Computed values

| compound | space group | case | functional | remark | result |
|---|---|---|---|---|---|
| cubic boron nitride | - | substitutional vanadium on the boron site, charge +1, spin 1/2, about D2d symmetry, nucleus: B with 4 N at 1.56 to 1.57 Å, 3.62 Å from the atom with the most spin, mean of 4 alike | r²SCAN on HSE06 geometries | in a test radical the isotropic part was over 25% off the all-electron value | isotropic ¹¹B hyperfine coupling a 0.23 MHz; axial ¹¹B hyperfine coupling b (A∥ = a + 2b) 0.60 MHz |
| hexagonal tantalum(III) nitride | P-6m2 | free-standing (0001) slab, 1.3 nm thick,, 9-atomic-layer slab, Ta termination on both surfaces, ordered N overlayer adsorbed on the upper one at a coverage of 6.7 atoms/nm², 300 K, current ∥ [11-20] | DFT-r2SCAN | not checked against measurements; a slightly lower magnetic state may exist | ballistic conductance per width 7.41 G₀/nm; ballistic conductance per cross-sectional area 0.442 ×10¹⁵ S/m²; ratio to the bulk's ballistic conductance per area 12.4; ratio to the bulk's conductivity (at the same constant relaxation time) 10.8 |
| p(2×2) asymmetric-dimer phase of bare Ge(100) | - | band of the C-H stretch of CH3 bonded to N (the highest in wavenumber of 3 such; 3 modes per cell) at the reacting site after the step Hf(NMe2)4 → Hf(NMe2)3* + NMe2*, 1.3 nm² supercell | r²SCAN+rVV10 | the product may have lower forms | mean length of the stretching bonds 1.100 Å; Cartesian force constant between the bond's two atoms (along the bond) 27.7 eV/Å² |
| orthorhombic disilicon dinitride oxide | Cmc21 | substitutional vanadium on the silicon site, charge -2, spin 3/2, about C1 symmetry, nucleus: Si with 1 O at 1.65 Å and 3 N at 1.65 to 1.76 Å, 2.99 Å from the atom with the most spin | DD-PBE0 on HSE06 geometries | the isotropic part lacks core polarization | isotropic ²⁹Si hyperfine coupling a -7.95 MHz; axial ²⁹Si hyperfine coupling b (A∥ = a + 2b) -0.36 MHz |